Simulation summary

With r2SCAN, we obtain for In₃SnGeBiAs₂ (R3m) a density of 5.99 g/cm³, an energy above competing phases of 61 meV/atom, a cohesive energy of 2.95 eV/atom and a states at Fermi level of 0.05 per eV per atom. With r2SCAN+U+rVV10, we obtain for Mo₄SeF₁₆ (P1̄) a density of 4.24 g/cm³. Calculations on Ac₈Ru₄O₁₉ (P4̄) with PBEsol yield a density of 8.52 g/cm³ and an energy above competing phases of 98 meV/atom. Calculations on SrTiNb₂N₅ (Immm) with r2SCAN yield a density of 5.45 g/cm³, an energy above competing phases of 59 meV/atom, a cohesive energy of 6.11 eV/atom and a states at Fermi level of 0.26 per eV per atom. With r2SCAN+U+rVV10, we obtain for BiNi2AlO6 (R3) a density of 7.16 g/cm³ and an energy above competing phases of 41 meV/atom. With r2SCAN+U+rVV10, we obtain for YVI₅ (P3̄) a density of 4.89 g/cm³ and an energy above competing phases of 8 meV/atom. Calculations on W2CuSn (P3) with r2SCAN yield a density of 11.97 g/cm³, an energy above competing phases of 70 meV/atom, a cohesive energy of 5.70 eV/atom and a states at Fermi level of 0.34 per eV per atom. With r2SCAN+U, we obtain for SrCo2GeO6 (I4mm) a density of 4.78 g/cm³ and an energy above competing phases of 185 meV/atom.